Within binary-encounter-Bethe (BEB) theory on Hartree-Fock orbitals with an ωB97M-V threshold, gaseous O3 (name: ozone) (remark: not checked against measurements; its ionization threshold is unsure; spin-contaminated) is found to have an electron impact energy at maximum σ_ion of 112 eV. Within binary-encounter-Bethe (BEB) theory on Hartree-Fock orbitals with an ωB97M-V threshold, gaseous disilazane (remark: not checked against measurements) is found to have an electron impact energy at maximum σ_ion of 66 eV. gaseous HCNH (name: iminomethyl radical) was studied in binary-encounter-Bethe (BEB) theory on Hartree-Fock orbitals with an ωB97M-V threshold (remark: not checked against measurements), where its electron impact energy at maximum σ_ion equals 79 eV. Within binary-encounter-Bethe (BEB) theory on Hartree-Fock orbitals with an ωB97M-V threshold, gaseous MeC≡CMe (name: 2-butyne) (remark: not checked against measurements) is found to have an electron impact energy at maximum σ_ion of 72 eV.